{"formula": "C6H13Cl2NO", "sg": "P-1, no. 2", "xc": "r2SCAN+rVV10", "elastic constant C24 [GPa]": 0.2, "elastic constant C25 [GPa]": -1.3, "elastic constant C26 [GPa]": 1.6, "elastic constant C34 [GPa]": -2.9, "elastic constant C35 [GPa]": 0.5, "elastic constant C36 [GPa]": -0.9}
{"formula": "Sr4Pd3Ge", "sg": "Pmm2", "xc": "r2SCAN meta-GGA", "worst-axis ρ0λ [×10⁻¹⁶ Ω m²]": 87.7}
{"formula": "MgAg2Zn", "sg": "I-4m2, no. 119", "xc": "r2SCAN meta-GGA", "worst-axis ρ0λ [×10⁻¹⁶ Ω m²]": 16.4}
{"formula": "Rb3PbHg2F9", "sg": "P-3m1, no. 164", "xc": "r2SCAN + SOC", "valence-band spin splitting [meV]": 0.00, "coefficient α of the SOC-induced valence-band spin splitting [eV Å]": 0.00, "conduction band spin-splitting energy [meV]": 0.00, "conduction-band spin-splitting constant α [eV Å]": 0.00}